[ωB97M-V/SMD//B3LYP-D4] the intermediate in the aqueous oxidation of the Ga-As bond of Ga(OH)2(H2O)-AsH2 (a cluster model of GaAs) by H2O2 with H3O⁺, 3 further explicit waters, etchant at 1 mol/L, its parts already together, multistep oxidation; at this point: with the bond whole and a new group other than water on the metal: Ga(central)–As(leaving) Wiberg index = 1.02, net atomic charge of the gallium centre from intrinsic atomic orbitals = 1.07 e, charge of the departing As atom in the intrinsic atomic orbital basis = -0.07 e